First-principles data

Zr-Ta-W compound ZrTaW4 (space group P63mc, #186)
functional: EAM (force field)
polycrystalline transverse sound velocity: 2.527 km/s
Debye temperature from elastic wave velocities: 320.3 K

TaAlTiNaO6 (space group R3, #146)
functional: SevenNet-0 (machine-learned potential)
polycrystalline transverse sound velocity: 3.337 km/s
Debye temperature from elastic wave velocities: 485.7 K

Ti3Ta2NbGeSi2 (space group Amm2)
functional: DFT (r2SCAN)
polycrystalline transverse sound velocity: 3.332 km/s
Debye temperature from elastic wave velocities: 439.3 K

Lu2PdCu (space group Pmc21)
functional: DFT (PBEsol)
polycrystalline transverse sound velocity: 1.748 km/s
Debye temperature from elastic wave velocities: 215.9 K

In4Ag4Te7Se (space group P1, #1)
functional: MACE-MPA-0 (machine-learned potential)
polycrystalline transverse sound velocity: 1.342 km/s
Debye temperature from elastic wave velocities: 138.4 K

Co4AsP3S4 (space group Cm, #8)
functional: PET-OMat-S (machine-learned potential)
polycrystalline transverse sound velocity: 4.343 km/s
Debye temperature from elastic wave velocities: 594.0 K

Ca-La-Ag-Au compound CaLa2AgAu5 (space group Amm2, #38)
functional: PET-OMat-S (machine-learned potential)
polycrystalline transverse sound velocity: 1.055 km/s
Debye temperature from elastic wave velocities: 122.8 K

lithium calcium iodide (Li2CaI4) (space group C2/m, #12)
functional: DFT (PBEsol)
polycrystalline transverse sound velocity: 1.168 km/s
Debye temperature from elastic wave velocities: 118.8 K

La-Co-Rh-Pt compound La2Co3RhPt6 (space group C2/m, #12)
functional: SevenNet-0 (machine-learned potential)
remark: not the ground state
polycrystalline transverse sound velocity: 1.903 km/s
Debye temperature from elastic wave velocities: 244.4 K

Cd2Ir2Al3Sn (space group Cm)
functional: PET-MAD-S 1.6 (machine-learned potential)
polycrystalline transverse sound velocity: 1.990 km/s
Debye temperature from elastic wave velocities: 253.2 K

Ga3NPSb (space group Cm, #8)
functional: DFT (PBEsol)
polycrystalline transverse sound velocity: 2.844 km/s
Debye temperature from elastic wave velocities: 353.8 K

Ta-Nb-W compound Ta4Nb3W3 (space group Amm2, #38)
functional: PET-MAD-S 1.6 (machine-learned potential)
polycrystalline transverse sound velocity: 1.883 km/s
Debye temperature from elastic wave velocities: 243.0 K

Ta-Ag-Pt compound TaAgPt3 (space group Cm, #8)
functional: SevenNet-0 (machine-learned potential)
polycrystalline transverse sound velocity: 1.552 km/s
Debye temperature from elastic wave velocities: 206.5 K

Ge4Sn4Se3STe4 (space group Pm, #6)
functional: PET-OMAD-S (machine-learned potential)
polycrystalline transverse sound velocity: 1.801 km/s
Debye temperature from elastic wave velocities: 201.9 K

cesium titanium selenide (CsTiSe2) (space group C2/c, #15)
functional: PBE0
polycrystalline transverse sound velocity: 1.311 km/s
Debye temperature from elastic wave velocities: 131.2 K

InAgMgSe2S (space group Cm, #8)
functional: DFT (r2SCAN)
polycrystalline transverse sound velocity: 1.813 km/s
Debye temperature from elastic wave velocities: 204.9 K

CdZn3SSe2Te (space group Ima2, #46)
functional: MACE-MPA-0 (machine-learned potential)
polycrystalline transverse sound velocity: 1.990 km/s
Debye temperature from elastic wave velocities: 224.3 K

ZnGeSbP (space group I212121, #24)
functional: DFT (PBEsol)
polycrystalline transverse sound velocity: 2.622 km/s
Debye temperature from elastic wave velocities: 302.8 K

MnFe2Co3Ni4 (space group Pmm2)
functional: MEAM (force field)
polycrystalline transverse sound velocity: 3.022 km/s
Debye temperature from elastic wave velocities: 448.8 K

zirconium platinum nickel germanide (Zr3Pt2NiGe3) (space group Imm2, #44)
functional: DFT (PBEsol)
polycrystalline transverse sound velocity: 2.718 km/s
Debye temperature from elastic wave velocities: 343.1 K

CuAg3Zn2Zr2Se8 (space group C2)
functional: PET-OMat-S (machine-learned potential)
polycrystalline transverse sound velocity: 1.490 km/s
Debye temperature from elastic wave velocities: 169.1 K

Sc8C2BiPb3 (space group Amm2)
functional: PET-OMat-S (machine-learned potential)
polycrystalline transverse sound velocity: 2.499 km/s
Debye temperature from elastic wave velocities: 295.2 K

Sc5CuSe5S3 (space group Cm)
functional: PET-MAD-S 1.6 (machine-learned potential)
polycrystalline transverse sound velocity: 2.408 km/s
Debye temperature from elastic wave velocities: 283.1 K

SnGe2SiSe4S4 (space group P2, #3)
functional: PET-OMat-S (machine-learned potential)
polycrystalline transverse sound velocity: 1.833 km/s
Debye temperature from elastic wave velocities: 197.0 K